Calculated properties

Q: What does r²SCAN give for Nb5Mo3 (110) (P4/mmm) (4.5 Å thick layer)?
A: The mean distance to the nearest neighbour is 2.590 Å, the distance between the film's outermost nuclei is 2.163 Å and the shortest distance between two atoms is 2.582 Å.

Q: What does r²SCAN give for Rh2CoAl (110) (Fm-3m) (6.3 Å thick layer)?
A: The mean distance to the nearest neighbour is 2.528 Å, the distance between the film's outermost nuclei is 4.260 Å and the shortest distance between two atoms is 2.486 Å.

Q: What does GGA-PBEsol give for CoNi3 (11-20) (R-3m) (7.3 Å thick layer)?
A: The mean distance to the nearest neighbour is 2.357 Å, the distance between the film's outermost nuclei is 5.938 Å and the shortest distance between two atoms is 2.333 Å.

Task: estimate the GGA-PBEsol result for Co2NiAg (110) (P4mm) (3.7 Å thick layer).
Answer: mean distance to the nearest neighbour 2.349 Å, distance between the film's outermost nuclei 2.148 Å and shortest distance between two atoms 2.250 Å

Q: What does HSE give for the (100) surface of CsCuS (Cmcm) (7.9 Å film)?
A: The mean distance to the nearest neighbour is 2.532 Å, the distance between the film's outermost nuclei is 5.569 Å and the shortest distance between two atoms is 2.158 Å.

Task: estimate the HSE result for LiNbO2 (11-20) (R3m) (8.7 Å thick layer).
Answer: mean distance to the nearest neighbour 1.990 Å, distance between the film's outermost nuclei 7.139 Å and shortest distance between two atoms 1.896 Å

Q: What does r²SCAN give for Sr4Ca3Zn2 (010) (C2/m) (4.2 Å thick layer)?
A: The mean distance to the nearest neighbour is 3.093 Å, the distance between the film's outermost nuclei is 4.403 Å and the shortest distance between two atoms is 2.936 Å.

Task: estimate the GGA-PBEsol result for a (110) surface slab of Pd5Sn (film thickness ~9 Å, {111}-oriented with respect to the parent cubic axes, Pt in place of the outermost Pd).
Answer: mean distance to the nearest neighbour 2.731 Å, height between the outermost atoms 6.961 Å and distance from a replaced site to the nearest atom of the rest of the film 2.749 Å

Q: What does r²SCAN give for the (100) surface of Y5CS5 (C2/m) (11.5 Å film)?
A: The mean distance to the nearest neighbour is 2.598 Å, the distance between the film's outermost nuclei is 9.981 Å and the shortest distance between two atoms is 2.380 Å.

Q: What does r²SCAN give for UOs2 (10-10) (P63/mmc) (4.7 Å thick layer)?
A: The mean distance to the nearest neighbour is 2.467 Å, the distance between the film's outermost nuclei is 3.135 Å and the shortest distance between two atoms is 2.380 Å.

Task: estimate the r²SCAN result for the (100) surface of Zr3Ta2C5 (C2/m) (18.7 Å film).
Answer: mean distance to the nearest neighbour 2.204 Å, distance between the film's outermost nuclei 17.56 Å and shortest distance between two atoms 2.031 Å

Q: What does rev-vdW-DF2 give for an ultrathin sheet of P (P-3m1) (1 layer thick)?
A: The mean distance to the nearest neighbour is 2.267 Å, the height between the outermost atoms is 1.249 Å and the lattice constant a is 3.276 Å.

Task: estimate the r²SCAN result for the (100) surface of Ag8As (I4/mmm) (17.3 Å film).
Answer: mean distance to the nearest neighbour 2.825 Å, distance between the film's outermost nuclei 15.87 Å and shortest distance between two atoms 2.692 Å

Task: estimate the r²SCAN result for Sc2Pt5Zn (100) (Pbam) (5.6 Å thick layer).
Answer: mean distance to the nearest neighbour 2.586 Å, distance between the film's outermost nuclei 4.795 Å and shortest distance between two atoms 2.534 Å

Q: What does HSE give for ordered In0.6Al0.4As0.8Sb0.2 (010) (Imm2) (8.5 Å thick layer)?
A: The mean distance to the nearest neighbour is 2.554 Å, the distance between the film's outermost nuclei is 7.098 Å and the shortest distance between two atoms is 2.432 Å.

Q: What does r²SCAN give for the (100) surface of Sc2AlSi2 (P4/mbm) (13.1 Å film)?
A: The mean distance to the nearest neighbour is 2.550 Å, the distance between the film's outermost nuclei is 11.88 Å and the shortest distance between two atoms is 2.342 Å.

Task: estimate the r²SCAN result for the (100) surface of CrCoPt2 (I4/mmm) (5.6 Å film) (remark: not the ground state).
Answer: mean distance to the nearest neighbour 2.638 Å, distance between the film's outermost nuclei 3.996 Å and shortest distance between two atoms 2.606 Å

Q: What does r²SCAN give for CuGaSn (10-11) (R-3m) (11.0 Å thick layer)?
A: The mean distance to the nearest neighbour is 2.523 Å, the distance between the film's outermost nuclei is 10.08 Å and the shortest distance between two atoms is 2.448 Å.

Q: What does r²SCAN give for the (010) surface of CoNi2Te2 (Ibam) (20.7 Å film)?
A: The mean distance to the nearest neighbour is 2.473 Å, the distance between the film's outermost nuclei is 18.84 Å and the shortest distance between two atoms is 2.455 Å.

Q: What does GGA-PBEsol give for the (010) surface of BaAuBiSe3 (P21/m) (4.2 Å film)?
A: The mean distance to the nearest neighbour is 2.663 Å, the distance between the film's outermost nuclei is 2.869 Å and the shortest distance between two atoms is 2.510 Å.

Q: What does GGA-PBEsol give for a (100) film of Ta4Ga2C (about 7 Å thick (on the ordered crystal's own axes), with Zr for the outermost Ta)?
A: The mean distance to the nearest neighbour is 2.265 Å, the height between the outermost atoms is 5.896 Å and the distance from a replaced site to the nearest atom of the rest of the film is 2.175 Å.

Task: estimate the GGA-PBEsol result for a (100) surface slab of Pb4CdTe5 (film thickness ~8 Å, {322}-oriented with respect to the parent cubic axes, Se in place of the outermost Te).
Answer: mean distance to the nearest neighbour 2.869 Å, height between the outermost atoms 6.442 Å and distance from a replaced site to the nearest atom of the rest of the film 2.666 Å

Task: estimate the r²SCAN result for Ca8Rh (111) (Fm-3m) (19.1 Å thick layer).
Answer: mean distance to the nearest neighbour 3.002 Å, distance between the film's outermost nuclei 16.00 Å and shortest distance between two atoms 2.707 Å

Task: estimate the GGA-PBEsol result for UBiTe (100) (P4/nmm) (10.9 Å thick layer).
Answer: mean distance to the nearest neighbour 3.082 Å, distance between the film's outermost nuclei 9.211 Å and shortest distance between two atoms 2.991 Å